* YScN2, thin film exposing the (110) face, ~10 Å thick ({100} of the parent cubic lattice), outermost Y replaced by In: DFT-PBE conduction band minimum below the vacuum level 3.80 eV